First-principles data

formula & symmetry & method & result \\
\hline
Ba3Nb2MoO9 & P-3m1, trigonal & r2SCAN+U & electrons per atom (filled shells, Ba 5p) 5.9; band centre from the Fermi level (filled shells, Ba 5p) -13.78 eV; electrons per atom (filled shells, Nb 4d) 2.7; band centre from the Fermi level (filled shells, Nb 4d) -6.05 eV; electrons per atom (filled shells, Mo 4d) 4.1; band centre from the Fermi level (filled shells, Mo 4d) -4.52 eV \\
KAg2PS4 & I-42m, tetragonal & DFT-r2SCAN & electrons per atom (filled shells, K 3p) 6.0; band centre from the valence band top (filled shells, K 3p) -13.74 eV; electrons per atom (filled shells, Ag 4d) 9.9; band centre from the valence band top (filled shells, Ag 4d) -3.60 eV; electrons per atom (filled shells, P 3p) 2.8; electrons per atom (filled shells, S 3p) 4.8 \\
V3CoRh6 & P21/m & DFT-r2SCAN & electrons per atom (filled shells, V 3d) 3.8; band centre from the Fermi level (filled shells, V 3d) -2.21 eV; electrons per atom (filled shells, Co 3d) 7.7; band centre from the Fermi level (filled shells, Co 3d) -2.68 eV; electrons per atom (filled shells, Rh 4d) 8.2; band centre from the Fermi level (filled shells, Rh 4d) -3.21 eV \\
Mg5Au3In & P6_3/mcm, hexagonal & DFT-r2SCAN & electrons per atom (filled shells, Au 5d) 9.8; band centre from the Fermi level (filled shells, Au 5d) -5.16 eV; electrons per atom (filled shells, In 5s) 1.4; band centre from the Fermi level (filled shells, In 5s) -5.97 eV; electrons per atom (filled shells, In 5p) 3.0; band centre from the Fermi level (filled shells, In 5p) -3.65 eV \\
LaYAl2 & Amm2, orthorhombic & DFT-r2SCAN & electrons per atom (filled shells, Al 3p) 2.4; band centre from the Fermi level (filled shells, Al 3p) -1.59 eV \\
CaIrPdSn2 & P4/nmm, tetragonal & DFT-r2SCAN & electrons per atom (filled shells, Sn 5p) 2.9; band centre from the Fermi level (filled shells, Sn 5p) -3.27 eV \\
K2PaTeO6 & P4mm, tetragonal & DFT-r2SCAN & electrons per atom (filled shells, K 3p) 6.0; band centre from the Fermi level (filled shells, K 3p) -13.47 eV; electrons per atom (filled shells, Pa 6d) 1.7; band centre from the Fermi level (filled shells, Pa 6d) -4.68 eV; electrons per atom (filled shells, Pa 5f) 1.5; band centre from the Fermi level (filled shells, Pa 5f) -3.60 eV \\
Ba2AgPtO6 & I4/m, tetragonal & DFT-r2SCAN & electrons per atom (filled shells, Ag 4d) 9.4; band centre from the Fermi level (filled shells, Ag 4d) -3.27 eV; electrons per atom (filled shells, Ba 5p) 5.9; band centre from the Fermi level (filled shells, Ba 5p) -10.99 eV; electrons per atom (filled shells, Pt 5d) 7.1; band centre from the Fermi level (filled shells, Pt 5d) -5.27 eV \\
Ca2Ir3ZnGa4 & P-4m2, tetragonal & DFT-r2SCAN & electrons per atom (filled shells, Ga 4p) 2.4; band centre from the Fermi level (filled shells, Ga 4p) -3.42 eV \\
Nb5Ru6Ga & C2/m, monoclinic & DFT-r2SCAN & electrons per atom (filled shells, Ga 4p) 2.3; band centre from the Fermi level (filled shells, Ga 4p) -3.91 eV \\
L12 Pt3Cu & - & DFT-r2SCAN & electrons per atom (filled shells, Pt 5d) 9.0; band centre from the Fermi level (filled shells, Pt 5d) -3.45 eV; electrons per atom (filled shells, Cu 3d) 9.7; band centre from the Fermi level (filled shells, Cu 3d) -2.34 eV \\
In3Ga & Pmmn, orthorhombic & DFT-r2SCAN & electrons per atom (filled shells, In 5s) 1.2; band centre from the Fermi level (filled shells, In 5s) -4.69 eV; electrons per atom (filled shells, In 5p) 1.7; band centre from the Fermi level (filled shells, In 5p) -3.65 eV; electrons per atom (filled shells, Ga 4s) 1.2; band centre from the Fermi level (filled shells, Ga 4s) -5.66 eV \\